Calculated properties

CsK2YNb2O8 in No. 164 by LDA → calculated band gap 4.29 eV
Ge2C in No. 119 by HSE06 (remark: doubtful) → calculated band gap 0.44 eV
ordered Sr0.25Ca0.75S in No. 65 by BEEF-vdW → calculated band gap 2.62 eV
CsNaLi4AsP in No. 25 by r²SCAN+rVV10 → calculated band gap 0.71 eV
In3AlN3Sb in R3m by SCAN → calculated band gap 0.00 eV
ScGaIn2S6 in No. 6, with the lattice vectors of ScGaBi2S6 by AM05 → calculated band gap 1.54 eV
AgNO3 in R-3c by r²SCANh → calculated band gap 2.98 eV
PtPdCu6 in No. 123 by LDA → calculated band gap 0.00 eV